First-principles data

r2SCAN+rVV10 predicts that orthorhombic Mg2AlO5B (Pbam) has a formation enthalpy of -3.1 eV/atom.
HSE06 hybrid DFT gives rhombohedral ordered Sn0.25Ge0.5Si0.25 (R3) a formation enthalpy of 0.3 eV/atom.
r2SCAN+rVV10 gives tetragonal niobium tetratelluride (P4/mcc) a formation enthalpy of -0.4 eV/atom.
r2SCAN meta-GGA gives hexagonal Pd5Te (P-62m) a formation enthalpy of -0.2 eV/atom.
DFT (PBEsol) predicts that cubic Bi3LiO5 (I23) has a formation enthalpy of -1.3 eV/atom.
r2SCAN meta-GGA predicts that tetragonal Zn6Pd4Rh4Te (I4mm) has a formation enthalpy of -0.5 eV/atom.
HSE06 hybrid DFT gives orthorhombic NbMg2Li3O6 (Fddd) a formation enthalpy of -2.6 eV/atom.
r2SCAN+rVV10 gives tetragonal Gd3KO4Br2 (P4/mmm) a formation enthalpy of -3.2 eV/atom.
r2SCAN+U+rVV10 gives NaGdTi16Ge14O48 (P1) a formation enthalpy of -2.5 eV/atom.
r2SCAN meta-GGA predicts that LaAcCoAlO6 (P4/nmm) has a formation enthalpy of -3.1 eV/atom.
HSE06 hybrid DFT predicts that monoclinic lanthanum hafnate (P21) has a formation enthalpy of -3.6 eV/atom.
r2SCAN+rVV10 gives hexagonal Ti5NaO4 (P63/mmc) a formation enthalpy of -2.2 eV/atom.